crystal	system	functional	remark	length of the Mo–O bond [angstrom]	min. Mo-Cl bond distance [angstrom]	Mo-Cl bond length (max) [angstrom]	Mo–N(surf) bond length [angstrom]	distance from Mo to the nearest surface Ta atom [angstrom]	maximum Mo–Ta bond distance to the substrate [angstrom]
clean c-TaN(100) with a distorted structure	Mo atom (in Cl4MoO; bonded to O and 4 Cl, and to N and 2 Ta of the surface) of reacted MoOCl4 (split into Cl4Mo (on N and Ta) and O (on Ta)), coverage 0.65 per nm²	r²SCAN+rVV10	the thin slab distorts; the surface is metastable, as it has a lower form; other products may be lower	2.13	2.38	2.53	2.19	2.73	2.74